GGA-PBEsol gives MgZn3Sn4As8 (P1) a lowest optical phonon at the zone centre (negative if imaginary) of 42.46 cm⁻¹.
HSE06 predicts that NiPtCu8 (P4/m, No. 83) (+0.8% biaxial strain in the (001) plane) (remark: doubtful) has a density of states within about 0.2 eV of the Fermi level of 0.293 states/eV per atom.
LDA gives In3SbSe2 (Immm, No. 71) (at 0.5 GPa) a lowest optical phonon at the zone centre (negative if imaginary) of 46.99 cm⁻¹.
GGA-PBEsol predicts that KBa2AsO5 (Immm) has a mean electronic relative permittivity of 4.125 and a long-wavelength refractive index (mean over directions) of 2.031.